Calculated properties

When Au3Ag5 in P4/mmm is calculated with PET-MAD-S 1.6 (machine-learned potential), the min. optical phonon freq. at Γ (imag. as negative) is 32.59 cm^-1.

When BaSc2HfO6 in P4/mmm is calculated with MACE-MPA-0+D3(BJ) (machine-learned potential), the min. optical phonon freq. at Γ (imag. as negative) is -251.6 cm^-1.

We ran r2SCAN+D3(BJ) on C10H20MgO12 in P-1 (at 0.5 GPa) and found that its min. optical phonon freq. at Γ (imag. as negative) is 62.27 cm^-1.

We ran PET-OMAD-S+D3(BJ) (machine-learned potential) on OsO2F4 in P61 and found that its min. optical phonon freq. at Γ (imag. as negative) is 12.37 cm^-1.

When Sn3SeTe2 in P-3m1 (+1% strain along the [0001] axis, no transverse cell relaxation) is calculated with r2SCAN, the min. optical phonon freq. at Γ (imag. as negative) is -63.93 cm^-1.

We ran PBEsol on AuRh6Cr in P4/mmm and found that its min. optical phonon freq. at Γ (imag. as negative) is 86.91 cm^-1.

We ran PBEsol on Sn5C4O in R-3m and found that its min. optical phonon freq. at Γ (imag. as negative) is -64.96 cm^-1.

We ran r2SCAN on LuSF in R-3m (+1.12% shear strain between [0001] and [11-20]) and found that its min. optical phonon freq. at Γ (imag. as negative) is 44.99 cm^-1, its ε∞ (isotropic average) is 4.599 and its static refractive index n(0) averaged over directions is 2.144.